compound, symmetry, method, remark, direct absorption edge (α = 1 μm⁻¹) [eV], calculated absorption edge offset above E_g [eV], direct absorption edge (α = 10 μm⁻¹) [eV], α_dir(589 nm) [per μm], theoretical maximum power conversion efficiency of a 0.5 μm thick solar cell from direct absorption [%]
HfGeO4 (hafnium germanate), "I4_1/amd, #141", r²SCAN shifted to the HSE06 gap, -, 6.45, 0.19, 7.19, 0.00, 0.0
Cl8Li2NpPb, "P-1, #2", r²SCAN+rVV10 shifted to the HSE06 gap, -, 3.56, 0.62, 5.20, 0.00, 2.1
AgLaSe2, "R-3m, #166", r²SCAN+rVV10 shifted to the HSE06 gap, -, 2.95, 0.38, 3.09, 0.00, 4.8
F8Mn2Si, "C2/m, #12", r²SCAN+U shifted to the HSE06 gap, -, 7.18, 1.08, 8.17, 0.00, 0.0
Br2Cs2F4U, "Immm, #71", r²SCAN+U shifted to the HSE06 gap, -, 5.72, 1.99, 5.96, 0.00, 0.0
CdCs4F12Mg3, "R-3m, #166", r²SCAN shifted to the HSE06 gap, -, 7.92, 0.16, 8.40, 0.00, 0.0
Cl4Na3Tl, "Pmmm, #47", r²SCAN+rVV10 shifted to the HSE06 gap, -, 4.11, 0.42, 4.49, 0.00, 0.1
NaLiPdO2, Imm2, r²SCAN shifted to the HSE06 gap, -, 3.82, 0.68, 3.90, 0.00, 0.2
Fe2O9Sr3Te, "P-3m1, #164", r²SCAN+U shifted to the HSE06 gap, -, 4.18, 0.15, 4.32, 0.00, 0.0
B6Dy4O15, "C2/c, #15", r²SCAN shifted to the HSE06 gap, 4f levels left out, 7.54, 0.33, 8.09, 0.00, 0.0
CdNi(TeO3)2, P1, r²SCAN+U shifted to the HSE06 gap, -, 4.03, 0.26, 4.27, 0.00, 0.1
Br5Cs2Sb, "I4mm, #107", r²SCAN+rVV10 shifted to the HSE06 gap, -, 3.66, 0.35, 3.71, 0.00, 0.6
C11H10ClNO2S, "P-1, #2", r²SCAN+rVV10 shifted to the HSE06 gap, -, 4.66, 0.01, 4.85, 0.00, 0.0
Al2CoF9, "C2/m, #12", r²SCAN+U shifted to the HSE06 gap, -, 4.17, 0.21, 4.69, 0.00, 0.0
AsCl5Sr4, "C2/m, #12", r²SCAN+rVV10 shifted to the HSE06 gap, -, 2.95, 0.07, 3.51, 0.00, 4.8
InO6PuSr2, "P2_1/c, #14", r²SCAN shifted to the HSE06 gap, -, 3.44, 0.60, 5.04, 0.00, 2.9
C8H2O4Cl4, "P2_1/c, #14", r²SCAN+rVV10 shifted to the HSE06 gap, -, 4.27, 0.13, 4.27, 0.00, 0.0
maricite NaNiPO4, Pnma, r²SCAN+U shifted to the HSE06 gap, -, 5.06, 0.04, 5.69, 0.00, 0.0
Ba3Sb2O8, R-3m, r²SCAN shifted to the HSE06 gap, -, 4.71, 0.04, 5.24, 0.00, 0.0
Cl6KNa2Sc, "R3, #146", r²SCAN+rVV10 shifted to the HSE06 gap, -, 5.81, 0.01, 5.83, 0.00, 0.0
MgZnSnO4, Imma, r²SCAN shifted to the HSE06 gap, -, 4.00, 0.07, 4.89, 0.00, 0.0
BaNa2O4Ti, "I-42m, #121", r²SCAN shifted to the HSE06 gap, -, 6.12, 0.40, 6.36, 0.00, 0.0
GdVO4 (gadolinium orthovanadate), "I4_1/a, #88", r²SCAN shifted to the HSE06 gap, -, 4.61, 0.15, 4.83, 0.00, 0.0
AgF6SbSe2, "C2/c, #15", r²SCAN shifted to the HSE06 gap, -, 2.88, 0.10, 3.88, 0.00, 5.1